| formula | space group | theory | mean local plus induced spin moment per Mo atom [μB] |
|---|---|---|---|
| KMoBr6 | C2/c, monoclinic | DFT-r2SCAN | 1 |